Relaxed structures from a DFT study of Mn substituting for Mo at the (114)[1-10] symmetric tilt grain boundary in C11b MoSi2

They can include metastable forms and reference structures, such as a clean host or a free molecule. Learned potentials proposed many of the starting structures, and made any amorphous part.

A slab (MnMo47Si96, net moment 0.6 μB), relaxed in r2SCAN with the first 24 atoms held:
144
Lattice="6.792 -5.9819 0 6.792 5.9819 0 0 0 35.92" pbc="T T F"
Si 2.052 0.13 16.226
Si 6.58 0.13 16.226
Si 11.108 0.13 16.226
Si 6.548 -2.53 16.537
Si 4.284 3.452 16.537
Si 8.812 3.452 16.537
Mo 6.553 -5.111 17.121
Mo 4.289 0.871 17.121
Mo 8.817 0.871 17.121
Si 4.532 -1.551 17.494
Si 9.06 -1.551 17.494
Si 6.796 4.431 17.494
Si 7.612 -3.339 18.455
Si 5.348 2.643 18.455
Si 9.876 2.643 18.455
Mo 2.321 -0.945 18.718
Mo 6.849 -0.945 18.718
Mo 11.377 -0.945 18.718
Si 2.659 1.523 19.21
Si 7.187 1.523 19.21
Si 11.715 1.523 19.21
Si 4.719 -1.729 19.872
Si 9.247 -1.729 19.872
Si 6.983 4.253 19.872
Si 3.926 -2.67 6.521
Si 6.315 3.311 6.501
Si 8.75 -2.491 6.563
Mo 6.598 0.94 6.902
Mo 11.087 0.936 6.905
Mo 2.026 1.013 6.88
Si 1.975 -1.497 7.228
Si 6.621 -1.543 7.319
Si 10.977 -1.541 7.292
Si 6.56 -4.237 7.678
Si 4.303 1.747 7.672
Si 8.835 1.661 7.73
Mo 4.33 -0.796 8.27
Mo 6.554 5.171 8.265
Mn 8.839 -0.81 8.431
Si 4.354 -3.386 8.802
Si 8.84 -3.36 8.808
Si 6.598 2.596 8.802
Si 2.055 0.07 9.217
Si 6.621 0.05 9.241
Si 11.056 0.051 9.236
Mo 6.588 -2.501 9.721
Mo 4.302 3.485 9.718
Mo 8.845 3.475 9.701
Si 6.573 -5.058 10.209
Si 4.322 0.93 10.201
Si 8.846 0.915 10.216
Si 4.317 -1.633 10.679
Si 8.848 -1.626 10.688
Si 6.58 4.342 10.679
Mo 2.05 1.776 11.224
Mo 6.584 1.771 11.225
Mo 11.104 1.773 11.224
Si 2.053 -0.781 11.701
Si 6.577 -0.786 11.714
Si 11.112 -0.785 11.712
Si 6.583 -3.362 12.187
Si 4.314 2.62 12.183
Si 8.844 2.627 12.176
Mo 4.316 0.062 12.678
Mo 8.843 0.063 12.679
Mo 13.37 0.061 12.677
Si 4.314 -2.507 13.209
Si 8.842 -2.507 13.21
Si 6.579 3.474 13.209
Si 2.051 0.905 13.677
Si 6.578 0.905 13.681
Si 11.107 0.905 13.681
Mo 2.054 -1.634 14.175
Mo 6.582 -1.635 14.18
Mo 11.11 -1.635 14.18
Si 6.581 -4.228 14.679
Si 4.317 1.755 14.678
Si 8.845 1.757 14.678
Si 4.311 -0.773 15.113
Si 8.84 -0.774 15.115
Si 6.576 5.208 15.113
Mo 4.326 -3.341 15.626
Mo 8.855 -3.342 15.626
Mo 6.591 2.64 15.626
Mo 7.045 -5.198 20.284
Mo 4.782 0.784 20.284
Mo 9.309 0.784 20.284
Si 6.971 -2.632 20.782
Si 4.707 3.349 20.782
Si 9.235 3.35 20.782
Si 2.488 -0.047 21.236
Si 7.016 -0.047 21.236
Si 11.544 -0.047 21.236
Mo 4.738 -3.473 21.734
Mo 9.266 -3.473 21.734
Mo 7.002 2.509 21.734
Si 4.745 -0.902 22.273
Si 9.273 -0.902 22.273
Si 7.009 5.08 22.273
Si 7.003 -4.332 22.712
Si 4.739 1.65 22.712
Si 9.267 1.65 22.712
Mo 2.486 -1.769 23.214
Mo 7.013 -1.769 23.214
Mo 11.541 -1.769 23.214
Si 2.48 0.79 23.738
Si 7.008 0.79 23.738
Si 11.536 0.79 23.738
Si 4.748 -2.625 24.2
Si 9.276 -2.625 24.2
Si 7.012 3.357 24.2
Mo 0.217 -0.057 24.69
Mo 4.745 -0.057 24.69
Mo 9.273 -0.057 24.69
Si 7.013 -3.47 25.229
Si 4.749 2.512 25.229
Si 9.277 2.512 25.229
Si 2.482 -0.901 25.708
Si 7.01 -0.901 25.708
Si 11.538 -0.901 25.708
Mo 2.482 1.649 26.192
Mo 7.01 1.649 26.192
Mo 11.538 1.649 26.192
Si 4.745 -1.772 26.679
Si 9.273 -1.771 26.679
Si 7.009 4.21 26.679
Si 7.031 -5.211 27.121
Si 4.767 0.771 27.121
Si 9.295 0.771 27.121
Mo 7.006 -2.631 27.639
Mo 4.742 3.351 27.639
Mo 9.27 3.351 27.639
Si 2.47 -0.079 28.255
Si 6.998 -0.079 28.255
Si 11.526 -0.079 28.255
Si 4.682 -3.392 28.65
Si 9.21 -3.392 28.65
Si 6.946 2.59 28.65
Mo 4.742 -0.885 29.031
Mo 9.27 -0.885 29.031
Mo 7.006 5.096 29.031
Si 6.707 -4.49 29.423
Si 4.444 1.492 29.422
Si 8.972 1.492 29.423

A slab (MnMo47Si96, net moment 3.9 μB), relaxed in r2SCAN with the first 24 atoms held:
144
Lattice="6.792 -5.9819 0 6.792 5.9819 0 0 0 35.92" pbc="T T F"
Si 2.052 0.13 16.226
Si 6.58 0.13 16.226
Si 11.108 0.13 16.226
Si 6.548 -2.53 16.537
Si 4.284 3.452 16.537
Si 8.812 3.452 16.537
Mo 6.553 -5.111 17.121
Mo 4.289 0.871 17.121
Mo 8.817 0.871 17.121
Si 4.532 -1.551 17.494
Si 9.06 -1.551 17.494
Si 6.796 4.431 17.494
Si 7.612 -3.339 18.455
Si 5.348 2.643 18.455
Si 9.876 2.643 18.455
Mo 2.321 -0.945 18.718
Mo 6.849 -0.945 18.718
Mo 11.377 -0.945 18.718
Si 2.659 1.523 19.21
Si 7.187 1.523 19.21
Si 11.715 1.523 19.21
Si 4.719 -1.729 19.872
Si 9.247 -1.729 19.872
Si 6.983 4.253 19.872
Si 4.021 -2.664 6.495
Si 8.549 -2.664 6.495
Si 6.285 3.318 6.495
Mo 2.046 0.941 6.883
Mo 6.574 0.941 6.883
Mo 11.102 0.941 6.883
Si 1.989 -1.564 7.262
Si 6.517 -1.564 7.262
Si 11.045 -1.564 7.262
Si 6.567 -4.23 7.659
Si 4.303 1.752 7.66
Si 8.831 1.752 7.659
Mo 4.311 -0.801 8.267
Mo 8.839 -0.801 8.267
Mo 6.575 5.181 8.267
Si 4.335 -3.384 8.798
Si 8.863 -3.384 8.798
Si 6.599 2.598 8.798
Si 2.05 0.057 9.235
Si 6.578 0.057 9.235
Si 11.106 0.057 9.235
Mo 6.578 -2.504 9.715
Mo 4.314 3.478 9.715
Mo 8.842 3.478 9.715
Si 6.58 -5.054 10.209
Si 4.316 0.927 10.209
Si 8.844 0.928 10.209
Si 4.318 -1.641 10.687
Si 8.846 -1.641 10.687
Si 6.582 4.341 10.687
Mo 2.05 1.774 11.224
Mo 6.578 1.774 11.224
Mo 11.106 1.774 11.224
Si 2.052 -0.785 11.707
Si 6.58 -0.785 11.707
Si 11.108 -0.785 11.707
Si 6.58 -3.359 12.182
Si 4.316 2.623 12.182
Si 8.844 2.623 12.182
Mo 4.315 0.063 12.678
Mo 8.843 0.063 12.678
Mo 13.371 0.063 12.678
Si 4.314 -2.508 13.21
Si 8.842 -2.508 13.21
Si 6.578 3.474 13.21
Si 2.051 0.905 13.679
Si 6.579 0.905 13.679
Si 11.107 0.905 13.679
Mo 2.054 -1.634 14.178
Mo 6.582 -1.634 14.179
Mo 11.11 -1.634 14.179
Si 6.581 -4.227 14.678
Si 4.317 1.755 14.678
Si 8.845 1.755 14.678
Si 4.311 -0.773 15.113
Si 8.839 -0.773 15.113
Si 6.575 5.209 15.113
Mo 4.326 -3.341 15.626
Mo 8.854 -3.341 15.626
Mo 6.59 2.64 15.626
Mo 7.045 -5.198 20.285
Mo 4.781 0.784 20.284
Mo 9.309 0.783 20.282
Si 6.971 -2.632 20.783
Si 4.707 3.35 20.782
Si 9.235 3.35 20.781
Si 2.488 -0.046 21.236
Si 7.016 -0.047 21.236
Si 11.544 -0.046 21.236
Mo 4.738 -3.474 21.735
Mo 9.266 -3.473 21.735
Mo 7.002 2.508 21.733
Si 4.745 -0.902 22.274
Si 9.273 -0.903 22.27
Si 7.009 5.08 22.273
Si 7.003 -4.332 22.715
Si 4.738 1.65 22.714
Si 9.267 1.649 22.709
Mo 2.486 -1.77 23.213
Mo 7.013 -1.77 23.215
Mo 11.541 -1.769 23.213
Si 2.48 0.789 23.742
Si 7.004 0.787 23.734
Si 11.539 0.789 23.739
Si 4.751 -2.626 24.202
Si 9.274 -2.628 24.198
Si 7.009 3.356 24.197
Mo 0.22 -0.058 24.691
Mo 4.743 -0.058 24.691
Mo 9.273 -0.061 24.686
Si 7.012 -3.468 25.237
Si 4.746 2.514 25.231
Si 9.276 2.515 25.217
Si 2.484 -0.903 25.71
Si 7.01 -0.898 25.719
Si 11.535 -0.899 25.715
Mo 7.004 1.648 26.181
Mo 11.54 1.648 26.197
Mo 2.483 1.653 26.203
Si 4.739 -1.773 26.687
Si 9.278 -1.781 26.655
Si 7.009 4.206 26.675
Si 7.032 -5.216 27.125
Si 4.778 0.769 27.126
Si 9.275 0.798 27.083
Mo 9.264 3.33 27.617
Mo 4.753 3.352 27.646
Mo 7 -2.633 27.655
Si 2.468 -0.105 28.238
Si 6.986 -0.073 28.29
Si 11.536 -0.088 28.279
Si 6.991 2.553 28.638
Si 4.673 -3.411 28.674
Si 9.216 -3.322 28.671
Mn 9.27 -0.899 28.865
Mo 4.732 -0.896 29.037
Mo 7.02 5.079 29.028
Si 6.77 -4.505 29.425
Si 9.091 1.362 29.417
Si 4.362 1.473 29.415
